Task: estimate the ωB97M-V//r2SCAN+rVV10 result for the reaction O-Fe(C5H5)* + NH3 → O-Fe(NH2)* + CpH (co-reactant's ligand exchange; following O-H* + FeCp2 → O-Fe(C5H5)* + CpH; the grafted Fe is bonded to one O and one OH of the surface) on α-cristobalite SiO$_{2}$(101) surface with a single-silanol density of 4.9 nm⁻² (1.63 nm² cell) (remark: not checked against measurements).
Answer: binding energy before reaction (negative if bound) -0.98 eV, reaction energy from separated reactants to separated products 0.68 eV, reaction energy at the most stable site found, from separated reactants to separated products 0.60 eV, reaction energy to the adsorbed product state, referenced to the separated reactants, before desorption -0.03 eV and energy of desorption of the gaseous product 0.71 eV